Calculated properties

Compound, Symmetry, Case, Theory, Remark, Result
Au3Ag8, C2/m, "(100) surface, 4.4 Å film", r²SCAN, -, average nearest-neighbor distance 2.803 angstrom; film thickness (nucleus to nucleus) 3.500 angstrom; minimum atomic pair distance r_min 2.761 angstrom
Ga4TeSe3, P21/m, "neutral Ga interstitial, 32-atom cell, from the pure elements", vdW-DF2, doubtful: it includes the strain energy of another functional's geometry, formation energy 1.61 eV
RhFeBaP2, No. 119, -, r²SCAN, -, unit-cell edge length a 3.875 angstrom; c lattice constant 12.59 angstrom
AuPt, No. 194, "(10-10)-oriented surface, 14.5 Å film", MVS, -, workfunction 5.20 eV
Cu3K2CsSb2, No. 166, -, r²SCAN, -, unit-cell edge length a 6.130 angstrom; c lattice constant 22.12 angstrom
Cs2PuO2Cl4, C2/m, "(001) surface, 11.8 Å film", HSE, -, largest atomic spin magnetic moment 1.671 μB
TlO3Cl, R3m, "(11-20) surface, 11.9 Å film", DFT-LDA, -, ionisation energy 6.88 eV
AuV, No. 11, "(100)-oriented surface, 10.9 Å film", TASK, -, workfunction 3.75 eV